Computed values

Q: What does r2SCAN meta-GGA give for neutral Pd on the Tl site in TlPdY [P31m] (27-atom cell, from the pure elements)?
A: The ΔE_f is -0.12 eV.